Simulation summary

## hexagonal Cd(0001)/tetragonal ZrO2(001) stack
r2SCAN+rVV10 with HSE06 band edges results
remark: this method failed a lab check: a barrier's change between two metals on one substrate
E_c − E_F at the interface: 0.73 eV
E_F − E_v at the interface: 4.97 eV

## tetragonal CuInS2(101) on orthorhombic Gd3NbO7(111)
r2SCAN+rVV10 results
work of separation per unit area: 1.45 J/m2
d_min (film–substrate): 2.07 Å
interface dipole: 2.02 eV

## Mo3W/a-HfO2 gate stack
r2SCAN with HSE06 band edges results
remark: a learned potential made the glass; doubtful
E_F − E_v at the interface: 3.997 eV

## cubic HoS(100) on trigonal Se(10-10)
r2SCAN+rVV10 results
remark: this method failed a lab check: work of separation
work of separation per unit area: 2.04 J/m2

## PtSSe/WS2 heterobilayer
r2SCAN+rVV10 with HSE06 band edges results
E_c(PtSSe) - E_c(WS2): -0.096 eV

## RhGe on GaP(001)
r2SCAN meta-GGA results
interfacial energy γ: 0.92 J/m2

## I4/mmm VNi3(112) on I4/mcm KN3(101)
r2SCAN+rVV10 with HSE06 band edges results
remark: this method failed a lab check: a barrier's change between two metals on one substrate
E_c − E_F at the interface: 3.10 eV
E_F − E_v at the interface: 2.42 eV

## Pd(001)/GaN(0001) interface with Ge on the Ga site, 0.71 x 10^14 cm^-2
r2SCAN meta-GGA results
remark: an idealized interface; this method failed its lab check on Si and Ge
electron Schottky barrier height shift, doped minus undoped: -0.04 eV

## cubic LaS(100) on cubic GaAs(110)
r2SCAN+rVV10 results
remark: this method failed a lab check: work of separation
work of separation per unit area: 1.17 J/m2

## cubic NiAl(111) on orthorhombic Pt2Ge3(100)
r2SCAN+rVV10 results
work of separation per unit area: 3.54 J/m2
d_min (film–substrate): 2.37 Å
CPD: -0.16 eV

## orthorhombic Ni3B(001) on triclinic HfZrO4(101) [baddeleyite (-101)]
r2SCAN+rVV10 results
remark: this method failed a lab check: work of separation
work of separation per unit area: 2.23 J/m2

## P-6m2 WN(0001) on Pnma YScO3(110)
r2SCAN+rVV10 with HSE06 band edges results
remark: this method failed a lab check: a barrier's change between two metals on one substrate
E_c − E_F at the interface: 2.48 eV
E_F − E_v at the interface: 3.82 eV

## tetragonal Pt3Ge(101) on orthorhombic Ca3VN3(010)
r2SCAN+rVV10 results
d_min (film–substrate): 1.95 Å
interface dipole: 3.02 eV

## orthorhombic Ga(100) on cubic Xe(111)
r2SCAN+rVV10 results
d_min (film–substrate): 4.17 Å
interface dipole: 0.21 eV

## hexagonal Ti2AlC(0001) on tetragonal ZnP2(001)
r2SCAN+rVV10 results
d_min (film–substrate): 2.44 Å
interface dipole: 0.59 eV

## monoclinic Ir4Si5(10-1) on cubic Al(111)
r2SCAN+rVV10 results
work of separation per unit area: 2.67 J/m2
d_min (film–substrate): 2.46 Å
CPD: 0.52 eV

## substitutional P on Ge or Si sites at the Si0.5Ge0.5/Si(110) interface, 1.19 x 10^14 cm^-2
r2SCAN meta-GGA results
remark: the alloy is an ordered stand-in
E_rel (Si site, Si0.5Ge0.5 interior, main interface site = 0): 0.08 eV

## TaN(11-20) [P-6m2] on rhombohedral Ni3C(01-12)
r2SCAN+rVV10 results
work of separation per unit area: 4.14 J/m2
d_min (film–substrate): 1.84 Å
CPD: 0.06 eV

## orthorhombic YAlO3(110)/rhombohedral InF3(0001) interface
r2SCAN+rVV10 with HSE06 band edges results
E_v(YAlO3) - E_v(InF3): 2.21 eV
E_c(YAlO3) - E_c(InF3): 3.13 eV

## orthorhombic Pd2B(101) on tetragonal ZrH2(101)
r2SCAN+rVV10 results
work of separation per unit area: 2.69 J/m2
d_min (film–substrate): 2.06 Å
CPD: 1.40 eV

## Ga(010) on B-ended HfB2(0001) (aluminium diboride structure)
r2SCAN+rVV10 results
interface separation energy: 2.99 J/m2
work of adhesion W_ad (at most 2γ_metal): 2.64 J/m2
wetting angle: 0 degrees
separation between the metal and substrate slabs: 1.94 Å

## orthorhombic Ta3N5(001)/rhombohedral RbTmO2(10-14) interface
r2SCAN+rVV10 with HSE06 band edges results
remark: 4f levels left out
E_v(Ta3N5) - E_v(RbTmO2): 2.11 eV
E_c(Ta3N5) - E_c(RbTmO2): -0.78 eV

## hexagonal AlN(11-20)/cubic Si(110) interface
r2SCAN+rVV10 results
remark: this method missed its lab check
E_v(AlN) - E_v(Si): -2.42 eV
E_c(AlN) - E_c(Si): 1.76 eV
experiment: the interface of Si with AlN: valence band offset 2.8 eV (in size, film, XPS), conduction band offset 2.3 eV (AlN's edge is the higher, film, evaluated from XPS band alignment)

## orthorhombic Ti6Ge5(010)/cubic SrMnO3(110) stack
r2SCAN+rVV10 with HSE06 band edges results
remark: this method failed a lab check: a barrier's change between two metals on one substrate
E_c − E_F at the interface: 0.05 eV
E_F − E_v at the interface: 1.90 eV

## cubic RuSe2(100)/cubic LiAlGe(100) interface
r2SCAN+rVV10 with HSE06 band edges results
E_v(RuSe2) - E_v(LiAlGe): -1.29 eV
E_c(RuSe2) - E_c(LiAlGe): -0.39 eV

## tetragonal ZrSiO4(100)/hexagonal YInO3(10-10) interface
r2SCAN+rVV10 with HSE06 band edges results
E_v(ZrSiO4) - E_v(YInO3): -0.99 eV
E_c(ZrSiO4) - E_c(YInO3): 1.93 eV

## hexagonal Ti5Si3(10-10) on cubic Bi12GeO20(110)
r2SCAN+rVV10 results
remark: this method failed a lab check: work of separation
work of separation per unit area: 3.80 J/m2

## BiITe/MoSe2 heterobilayer
r2SCAN+rVV10 results
adhesion energy: 14.04 meV Å⁻²
separation between the two sheets: 3.608 Å
interface dipole: -0.022 eV

## WSi2N4/antimonene heterobilayer
r2SCAN+rVV10 with HSE06 band edges results
remark: this method failed a lab check: barrier for holes
E_v(antimonene) - E_v(WSi2N4): 0.862 eV

## In0.25Al0.6875Ga0.0625N/In0.1875Al0.5Ga0.3125N, coherently strained to (10−10)-oriented GaN
HSE06 + SOC results
remark: this method failed a lab check: barrier for holes
E_v(In0.25Al0.6875Ga0.0625N) - E_v(In0.1875Al0.5Ga0.3125N): -0.121 eV

## Hf3Si2 on 3C-SiC(001)
r2SCAN meta-GGA results
interfacial energy γ: 1.62 J/m2

## R-3m LaSb5O12(10-11) on P-3m1 SrZn2P2(0001)
r2SCAN+rVV10 results
work of separation per unit area: 0.74 J/m2
d_min (film–substrate): 1.72 Å
interface dipole: 0.43 eV